A Ga atom (bonded to 4 O; 2.95 Å from the defect) at an O vacancy with one H 2.6 Å away (charge -1; as H on metal; the missing O was bonded to 3 In; the metals nearest to the vacant site are In at 1.6 Å, In at 2.2 Å, In at 2.5 Å, In at 2.8 Å and Ga at 3.0 Å) in amorphous oxide of In and Ga in the atomic ratio 3:1 was studied in DFT (r2SCAN) (remark: not checked against measurements; a learned potential made the glass; it may ionize in a larger cell; metals trap two of the electrons, and in HSE06 such forms are almost never as stable as charge +1; without the cell's charged background, about 0.2 eV higher per unit of positive charge; with the core hole its sign may differ), where its ΔEB(Ga 1s, initial state) with respect to the pristine-film Ga average equals 0.03 eV and its defect-induced initial-state shift in the Ga 1s binding energy of the same atom equals -0.02 eV. Within DFT (r2SCAN), a Ga atom (bonded to 4 O; 3.83 Å from the defect) at interstitial H (charge -1; as H on metal; nearest metals Ga at 1.7 Å, Zn at 1.8 Å, Ga at 2.2 Å, Zn at 3.0 Å and Ga at 3.1 Å) in amorphous oxide of Ga and Zn in the atomic ratio 2:1 (remark: not checked against measurements; a learned potential made the glass; usually not the lowest form at this charge; without the cell's charged background, about 0.2 eV higher per unit of positive charge; with the core hole its sign may differ) is found to have a ΔEB(Ga 1s, initial state) with respect to the pristine-film Ga average of 0.28 eV and a defect-induced initial-state shift in the Ga 1s binding energy of the same atom of -0.14 eV. A Ga atom (bonded to 5 O; 3.87 Å from the defect) at an O vacancy holding two H (charge 0; as two H on metals; the missing O was bonded to 2 In and 2 Ga; nearest metals Ga at 1.6 Å, Ga at 1.9 Å, In at 2.9 Å, In at 3.4 Å and In at 3.5 Å) in amorphous In-Ga-Zn oxide (In:Ga:Zn = 3:2:1) was studied in DFT (r2SCAN) (remark: not checked against measurements; a learned potential made the glass; includes a lasting rearrangement of the glass; with the core hole its sign may differ), where its ΔEB(Ga 1s, initial state) with respect to the pristine-film Ga average equals 0.42 eV and its defect-induced initial-state shift in the Ga 1s binding energy of the same atom equals -0.06 eV. Within DFT (r2SCAN), a Ga atom (bonded to 5 O; 2.64 Å from the defect) (the higher in shift of 2 such) at an O vacancy holding two H (charge +2; as one H on metal and a hydroxyl; the missing O was bonded to 3 Ga; nearest metals Ga at 1.7 Å, Ga at 2.1 Å, Ga at 2.9 Å, Ga at 3.3 Å and Ga at 3.4 Å) in a-Ga₂O₃ (remark: not checked against measurements; a learned potential made the glass; without the cell's charged background, about 0.2 eV higher per unit of positive charge; with the core hole its sign may differ) is found to have a ΔEB(Ga 1s, initial state) with respect to the pristine-film Ga average of 0.70 eV and a defect-induced initial-state shift in the Ga 1s binding energy of the same atom of 0.27 eV. Within DFT (r2SCAN), a Ga atom (bonded to 4 O; to 5 O without the defect; 3.75 Å from the defect) at interstitial H (charge -1; as a hydroxyl; nearest metals Ga at 2.2 Å, Ga at 2.3 Å, In at 2.7 Å, Ga at 3.3 Å and Ga at 3.6 Å) in amorphous In-Ga oxide (In:Ga = 1:5) (remark: not checked against measurements; a learned potential made the glass; the structure isn't a minimum in HSE06; it may ionize in a larger cell; metals trap two of the electrons, and in HSE06 such forms are almost never as stable as charge +1; without the cell's charged background, about 0.2 eV higher per unit of positive charge; with the core hole its sign may differ) is found to have a ΔEB(Ga 1s, initial state) with respect to the pristine-film Ga average of 0.24 eV and a defect-induced initial-state shift in the Ga 1s binding energy of the same atom of -0.14 eV. Within DFT (r2SCAN), a Ga atom (bonded to 4 O; 2.97 Å from the defect) at an O vacancy (charge +2; the missing O was bonded to 2 Ga and 1 Zn; nearest metals Zn at 2.0 Å, Ga at 2.4 Å, Ga at 3.0 Å, Zn at 3.5 Å and In at 3.6 Å) in amorphous oxide with a metal composition of In:Ga:Zn = 1:4:1 (remark: not checked against measurements; a learned potential made the glass; without the cell's charged background, about 0.2 eV higher per unit of positive charge; with the core hole its sign may differ) is found to have a ΔEB(Ga 1s, initial state) with respect to the pristine-film Ga average of 0.15 eV and a defect-induced initial-state shift in the Ga 1s binding energy of the same atom of 0.35 eV. A Ga atom (bonded to 4 O; 3.52 Å from the defect) at an O vacancy holding one H (charge +1; as H on metal; the missing O was bonded to 2 Ga and 1 Zn; nearest metals Ga at 2.0 Å, Ga at 2.0 Å, Zn at 2.6 Å, Ga at 3.1 Å and Ga at 3.3 Å) in amorphous Ga-Zn oxide (Ga:Zn = 5:1) was studied in DFT (r2SCAN) (remark: not checked against measurements; a learned potential made the glass; without the cell's charged background, about 0.2 eV higher per unit of positive charge; with the core hole its sign may differ), where its ΔEB(Ga 1s, initial state) with respect to the pristine-film Ga average equals 0.13 eV and its defect-induced initial-state shift in the Ga 1s binding energy of the same atom equals 0.26 eV. A Ga atom (bonded to 4 O; 2.33 Å from the defect) at an O vacancy holding two H (charge +2; as one H on metal and a hydroxyl; the missing O was bonded to 1 In and 2 Ga; nearest metals Ga at 1.9 Å, In at 1.9 Å, Ga at 3.1 Å, Ga at 3.2 Å and Ga at 3.6 Å) in amorphous oxide with a metal composition of In:Ga:Zn = 2:3:1 was studied in DFT (r2SCAN) (remark: not checked against measurements; a learned potential made the glass; includes a lasting rearrangement of the glass; without the cell's charged background, about 0.2 eV higher per unit of positive charge; with the core hole its sign may differ), where its ΔEB(Ga 1s, initial state) with respect to the pristine-film Ga average equals -0.31 eV and its defect-induced initial-state shift in the Ga 1s binding energy of the same atom equals 0.08 eV. A Ga atom (bonded to 4 O; 2.99 Å from the defect) at interstitial H (charge -1; as H on metal; nearest metals Ga at 1.7 Å, In at 1.9 Å, Ga at 2.9 Å, Ga at 3.0 Å and In at 3.5 Å) in amorphous oxide of In and Ga in the atomic ratio 1:1 was studied in DFT (r2SCAN) (remark: not checked against measurements; a learned potential made the glass; usually not the lowest form at this charge; without the cell's charged background, about 0.2 eV higher per unit of positive charge; with the core hole its sign may differ), where its ΔEB(Ga 1s, initial state) with respect to the pristine-film Ga average equals -0.44 eV and its defect-induced initial-state shift in the Ga 1s binding energy of the same atom equals -0.04 eV. Within DFT (r2SCAN), a Ga atom (bonded to 4 O; 3.52 Å from the defect) at interstitial H (charge -1; as H on metal; nearest metals Zn at 1.6 Å, Zn at 1.7 Å, Ga at 2.8 Å, Ga at 3.3 Å and Zn at 3.4 Å) in amorphous oxide of Ga and Zn in the atomic ratio 1:1 (remark: not checked against measurements; a learned potential made the glass; usually not the lowest form at this charge; includes a lasting rearrangement of the glass; without the cell's charged background, about 0.2 eV higher per unit of positive charge; with the core hole its sign may differ) is found to have a ΔEB(Ga 1s, initial state) with respect to the pristine-film Ga average of 0.17 eV and a defect-induced initial-state shift in the Ga 1s binding energy of the same atom of -0.05 eV. Within DFT (r2SCAN), a Ga atom (bonded to 4 O; 3.79 Å from the defect) at an O vacancy with one H 4.0 Å away (charge -1; as H on metal; the missing O was bonded to 4 In; the metals nearest to the vacant site are In at 1.7 Å, In at 1.9 Å, In at 2.0 Å, Zn at 3.7 Å and Ga at 3.8 Å) in amorphous oxide with a metal composition of In:Ga:Zn = 4:1:1 (remark: not checked against measurements; a learned potential made the glass; metals trap two of the electrons, and in HSE06 such forms are almost never as stable as charge +1; without the cell's charged background, about 0.2 eV higher per unit of positive charge; with the core hole its sign may differ) is found to have a ΔEB(Ga 1s, initial state) with respect to the pristine-film Ga average of -0.13 eV and a defect-induced initial-state shift in the Ga 1s binding energy of the same atom of -0.01 eV. A Ga atom (bonded to 5 O; 2.98 Å from the defect) at interstitial H (charge -1; as H on metal; nearest metals Ga at 1.6 Å, In at 2.1 Å, Ga at 3.0 Å, Ga at 3.1 Å and Ga at 3.4 Å) in amorphous oxide of In and Ga in the atomic ratio 2:1 was studied in DFT (r2SCAN) (remark: not checked against measurements; a learned potential made the glass; usually not the lowest form at this charge; without the cell's charged background, about 0.2 eV higher per unit of positive charge; with the core hole its sign may differ), where its ΔEB(Ga 1s, initial state) with respect to the pristine-film Ga average equals -0.32 eV and its defect-induced initial-state shift in the Ga 1s binding energy of the same atom equals -0.14 eV.